Computed values

- EuSr2AsCl3 in P4/mmm, tetragonal: r²SCAN+rVV10 mean electron effective mass 0.44 electron masses
- Sr2Pt6BP in R-3m: r²SCAN resistivity times mean free path along worst axis 24.3 ×10⁻¹⁶ Ω m²